First-principles data

Within r²SCAN, from the optical spectrum, Rh3Te8 (R-3, rhombohedral) is found to have a plasma frequency ωp of the free electrons of 2.37 eV.
Pr2AgSi3 (P6/mmm, hexagonal) was studied in r²SCAN, from the optical spectrum, where its plasma frequency ωp of the free electrons equals 2.77 eV.
Within r²SCAN+rVV10, from the optical spectrum, Pd21Ge8 (I41/a, tetragonal) is found to have a plasma frequency ωp of the free electrons of 2.24 eV.
Within r²SCAN, from the optical spectrum, Y2SbTe (R-3m, rhombohedral) is found to have a plasma frequency ωp of the free electrons of 4.41 eV.
Within r²SCAN, from the optical spectrum, Co2Al (P-3m1, trigonal) is found to have a plasma frequency ωp of the free electrons of 5.82 eV.
Pt2MnSi (Cmcm, orthorhombic) was studied in r²SCAN, from the optical spectrum, where its plasma frequency ωp of the free electrons equals 4.74 eV.
Within r²SCAN, from the optical spectrum, Mg5Ga2 (Ibam) is found to have a plasma frequency ωp of the free electrons of 5.11 eV.
Ni9SiSb2 (P-3m1, trigonal) was studied in r²SCAN, from the optical spectrum, where its plasma frequency ωp of the free electrons equals 3.29 eV.
Within r²SCAN, from the optical spectrum, La3AlO (Pm-3m, cubic) is found to have a plasma frequency ωp of the free electrons of 3.86 eV.
Zr6MnBi2 (P-62m, hexagonal) was studied in r²SCAN+rVV10, from the optical spectrum, where its plasma frequency ωp of the free electrons equals 2.01 eV.
Within r²SCAN, from the optical spectrum, TbCu2Al3 (P6/mmm, hexagonal) is found to have a plasma frequency ωp of the free electrons of 4.50 eV.
Within PBEsol, from the optical spectrum, Bi5Cu4S10 (C2/m, monoclinic) (wavelength: 555, thickness: 200) is found to have a plasma frequency ωp of the free electrons of 1.45 eV.
Nb4W5 (I4/mmm, tetragonal) was studied in r²SCAN, from the optical spectrum, where its plasma frequency ωp of the free electrons equals 6.80 eV.
ZrMnPt6 (Fm-3m, cubic) was studied in r²SCAN, from the optical spectrum, where its plasma frequency ωp of the free electrons equals 4.31 eV.
Within r²SCAN, from the optical spectrum, Mg3Au2Hg (P4/mmm, tetragonal) is found to have a plasma frequency ωp of the free electrons of 8.63 eV.